First-principles data

DFT (r2SCAN) run on La₂Rh₃C₂ (P1) finished: net magnetization = 0.0 μ_B/atom
DFT (r2SCAN) run on TaNiP (P6̄2m) finished: net magnetization = 0.0 μ_B/atom